Computed values

With HSE06 hybrid DFT, we obtain for a tungsten interstitial defect in silicon (charge-neutral) (remark: from a small supercell, whose images affect the defect strongly) a W self-force constant (same in all directions) of 17.6 eV/Å². With r2SCAN meta-GGA, we obtain for a tungsten interstitial defect in zinc-blende GeSi (ordered cell, neutral defect) a W self-force constant (same in all directions) of 16.3 eV/Å².